{"formula": "rock-salt magnesium oxide", "case": "Al_Mg–V_Mg pair, charge +1, spin 1, about C2v symmetry, nucleus: Mg with 6 O at 2.01 to 2.23 Å, 2.23 Å from the atom with the most spin, mean of 2 alike", "xc": "r2SCAN on HSE06 geometries", "²⁵Mg quadrupolar coupling constant CQ [MHz]": 4.59, "Voronoi atomic spin population ρ [electrons]": 0.005}